Computed values

According to r2SCAN+rVV10, UP2S7 (Fddd) has an electron effective mass of 38.00 mₑ. At the r2SCAN level, LaCuMnSe3 (P21/m) shows a 44 component of the elastic stiffness tensor in Voigt notation of 28.7 GPa, a 55 component of the elastic stiffness tensor in Voigt notation of 28.8 GPa, a 66 component of the elastic stiffness tensor in Voigt notation of 33.5 GPa, a 15 component of the elastic stiffness tensor in Voigt notation of -9.9 GPa, a 25 component of the elastic stiffness tensor in Voigt notation of -3.6 GPa and a 35 component of the elastic stiffness tensor in Voigt notation of -6.8 GPa. According to r2SCAN+U+rVV10, RbLiMnCl4 (P21/m) has an E above hull of 82 meV/atom and a theoretical density of 2.83 g cm⁻³. According to r2SCAN+U+rVV10, InSnVBr6 (P312) has a modulus of the V atomic spin moment with SO coupling of 2.40 μB. At the r2SCAN level, Y3Os4Si12 (Cmce) shows a plasma frequency of 1.74 eV, an rms band velocity at the Fermi level of 3.21 ×10⁵ m/s, a product of resistivity and mean free path of 55.5 ×10⁻¹⁶ Ω m², an ω_p,min of 1.67 eV, a max. plasma freq. of 1.86 eV and a ρλ along the most favorable axis of 50.0 ×10⁻¹⁶ Ω m². According to r2SCAN, Y3Ag4Zn2 (C2/m) has a reflectance at 450 nm of 46 %, a reflectance at 550 nm of 68 %, a reflectance at 633 nm of 72 % and a reflectance at 650 nm of 72 %. At the r2SCAN level, Sr2Au3Ga4Sn (P-4m2) shows a reflectance at 450 nm of 53 %, a reflectance at 550 nm of 59 %, a reflectance at 633 nm of 62 % and a reflectance at 650 nm of 61 %. According to r2SCAN, BaPdSn2 (R-3m) has a Re(ε) at 633 nm of 1.3 and an imaginary part of the dielectric constant at a wavelength of 633 nm of 11. At the r2SCAN level, ZrCo3Ge2 (C2/m) shows a Fermi-level density of states of 0.49 per eV per atom. At the r2SCAN level, SrScPt2Zn2 (P-3m1) shows a CIELAB lightness L* of 81, an a* value of 0.00, a colour coordinate b* of 14 and a C* (CIELAB color) of 14. At the r2SCAN+rVV10 level, ZnMoTeO6 (P21212) shows a V_zz(Zn) of -3.15 ×10²¹ V/m², a zinc electric field gradient (EFG) asymmetry parameter of 0.70, an absolute value of eQV_zz/h at the zinc nucleus of 9.30 MHz, a highest pure quadrupole resonance frequency of zinc of 2.59 MHz, a V_zz(Mo) of -9.60 ×10²¹ V/m² and a molybdenum electric field gradient (EFG) asymmetry parameter of 0.60. At the r2SCAN+rVV10 level, Cs2CuNbSe4 (Fddd) shows a bulk elastic modulus of 20 GPa. According to r2SCAN, Y2RuZn6 (P-3m1) has a V_zz(Zn) of -3.90 ×10²¹ V/m², a zinc electric field gradient (EFG) asymmetry parameter of 0.10, an absolute value of eQV_zz/h at the zinc nucleus of 11.5 MHz and a highest pure quadrupole resonance frequency of zinc of 3.44 MHz. According to r2SCAN + spin-orbit coupling, Ba2SrI6 (P-62m) has a valence-band spin splitting of 0.00 meV and a CB spin splitting of 0.00 meV. According to r2SCAN, KNaMoO2F4 (P4/nmm) has an energy separation between the two highest valence bands of 0.00 eV. At the r2SCAN level, YbCN2 (Pnma) shows an electron effective mass of 0.66 mₑ. According to r2SCAN, Zr6FeAg2 (P-62m) has a Zr–Fe nearest-neighbor distance of 2.54 Å and a Zr–Ag nearest-neighbor distance of 2.98 Å. According to r2SCAN, Cr6NiRh5 (Immm) has a V/N of 13.3 A^3/atom. At the r2SCAN level, ε-tantalum nitride (P-62m) shows a worst-axis ρ_0λ of 39.5 ×10⁻¹⁶ Ω m². At the r2SCAN level, La3Pd2Si2N3 (I4/mmm) shows a 11 component of the elastic stiffness tensor in Voigt notation of 179 GPa, a 12 component of the elastic stiffness tensor in Voigt notation of 101 GPa, a 13 component of the elastic stiffness tensor in Voigt notation of 104 GPa, a 33 component of the elastic stiffness tensor in Voigt notation of 303 GPa, a 44 component of the elastic stiffness tensor in Voigt notation of 70.6 GPa and a 66 component of the elastic stiffness tensor in Voigt notation of 66.6 GPa. According to r2SCAN, BaZnAsF (P4/nmm) has an average atomic basin volume of barium from Bader analysis of 24.8 Å^3, an average atomic basin volume of zinc from Bader analysis of 14.9 Å^3, an average atomic basin volume of arsenic from Bader analysis of 31.1 Å^3 and an average atomic basin volume of fluorine from Bader analysis of 14.9 Å^3. At the r2SCAN level, Zr3Ru4Zn (P4/mmm) shows an unscreened Drude plasma frequency ħω_p of 4.96 eV, a lowest unscreened intraband plasma energy over electric-field directions of 4.38 eV, a lowest plasmon energy ħω_pl of 12.18 eV, a percentage of solar radiation absorbed by an opaque slab of 45 %, a luminous transmittance of a 10 nm thick film of 21 % and a width of the energy range where the principal components of Re ε differ in sign of 0.00 eV. At the r2SCAN level, Sc2S (Pnma) shows a Sc 3d partial density of states at the Fermi level per eV per Sc atom of 0.86 and a S 3p partial density of states at the Fermi level per eV per S atom of 0.040. According to r2SCAN+rVV10, Ba2PbTe3 (Immm) has a m_e* along b of 0.075 mₑ, an effective mass of electrons along the crystallographic a axis of 1.4 mₑ and an effective electron mass in the c direction of 16 mₑ.